Relaxed structures from a DFT study of the reaction SiH2I2* → SiHI2* + H* on Co/Si-terminated CoSi(100) precovered with 5.1 I per nm²

They can include metastable forms and reference structures, such as a clean host or a free molecule. Learned potentials proposed many of the starting structures, and made any amorphous part.

A slab (Co48I6Si48), relaxed in rev-vdW-DF2 with the first 48 atoms held:
102
Lattice="12.4992 0 0 -3.1248 9.3744 0 0 0 25" pbc="T T F"
Co 0 2.219 6
Co 6.25 2.219 6
Co 3.125 5.344 6
Co 9.374 5.344 6
Co 0 8.469 6
Co 6.25 8.469 6
Si 0.983 0 6.055
Si 7.232 0 6.055
Si 4.107 3.125 6.055
Si 10.357 3.125 6.055
Si 0.983 6.25 6.055
Si 7.232 6.25 6.055
Si 4.687 0.58 6.874
Si 10.937 0.58 6.874
Co 2.468 1.562 6.929
Co 8.718 1.562 6.929
Si 1.562 3.704 6.874
Si 7.812 3.704 6.874
Co -0.657 4.687 6.929
Co 5.593 4.687 6.929
Si -1.562 6.829 6.874
Si 4.687 6.829 6.874
Co 2.468 7.812 6.929
Co 8.718 7.812 6.929
Co 4.687 2.468 8.21
Co 10.937 2.468 8.21
Co 1.562 5.593 8.21
Co 7.812 5.593 8.21
Co -1.562 8.718 8.21
Co 4.687 8.718 8.21
Si 0.58 1.562 8.264
Si 6.829 1.562 8.264
Si 3.704 4.687 8.264
Si 9.954 4.687 8.264
Si 0.58 7.812 8.264
Si 6.829 7.812 8.264
Co 5.344 0 9.139
Co 11.594 0 9.139
Si 3.125 0.983 9.084
Si 9.374 0.983 9.084
Co 2.219 3.125 9.139
Co 8.469 3.125 9.139
Si 0 4.107 9.084
Si 6.25 4.107 9.084
Co -0.906 6.25 9.139
Co 5.344 6.25 9.139
Si 3.125 7.232 9.084
Si 9.374 7.232 9.084
Co 0.021 2.22 10.41
Co 6.269 2.224 10.428
Co 9.383 5.337 10.418
Co 3.147 5.356 10.431
Co 0.014 8.454 10.414
Co 6.25 8.451 10.447
Si 4.12 3.139 10.48
Si 10.363 3.122 10.466
Si 7.236 6.24 10.501
Si 0.985 6.25 10.474
Si -2.134 9.368 10.47
Si 4.11 9.367 10.502
Si 4.677 0.558 11.317
Si 10.967 0.556 11.297
Co 2.473 1.536 11.28
Co 8.73 1.529 11.339
Si 1.572 3.681 11.29
Si 7.84 3.681 11.314
Co -0.651 4.672 11.316
Si -1.559 6.798 11.318
Si 4.694 6.838 11.35
Co 2.484 7.806 11.327
Co 8.744 7.798 11.322
Co 5.596 4.711 11.395
Co 10.986 2.468 12.55
Co 4.707 2.471 12.568
Co 1.577 5.58 12.583
Co 7.842 5.58 12.63
Co -1.53 8.72 12.573
Co 4.72 8.731 12.71
Si 0.606 1.526 12.843
Si 6.802 1.523 12.791
Si 9.953 4.614 12.802
Si 3.708 4.669 12.81
Si 6.896 7.736 12.788
Si 0.551 7.751 12.784
Co 2.204 3.06 13.4
Si 9.537 0.92 13.469
Si 3.159 0.953 13.492
Co 8.484 2.97 13.499
Si 0.089 4.007 13.462
Si 6.362 3.986 13.509
Co -0.916 6.1 13.494
Si 3.075 7.133 13.459
Si 9.451 7.152 13.526
Co 2.164 9.254 13.5
Co 8.5 9.262 13.494
Co 5.265 6.272 13.652
I 5.153 8.305 15.407
I 5.27 4.617 15.798
I 4.366 0.292 15.868
I 12.015 0.413 15.923
I -1.686 6.33 15.887
I 8.7 2.742 15.976
